DFT results

tetragonal K2InH5 in P4/mmm | HSE06 | lowest optical phonon at the zone centre (negative if imaginary) 68.24 cm⁻¹
rhombohedral CuPtO3 in R-3 | vdW-DF2 | density of states within about 0.2 eV of the Fermi level 0.786 states/eV per atom